Crystal; System; Theory; Remark; Result
He–Pt pair (neutral atoms, isolated); lowest electronic state found, head-on collision, vs. center-of-mass energy; scalar-relativistic CCSD(T); not checked against measurements; "distance of closest approach at 300 eV 0.4748 Å; distance of closest approach at 1000 eV 0.3026 Å; distance of closest approach at 3000 eV 0.1853 Å"
L12 Ni3Ge; crystal structure from r2SCAN; r²SCAN; -; "Sharvin conductance per unit area through the (001) plane 0.270 ×10¹⁵ S/m²; Sharvin conductance per unit area through the (110) plane 0.301 ×10¹⁵ S/m²; Sharvin conductance per unit area through the (111) plane 0.303 ×10¹⁵ S/m²"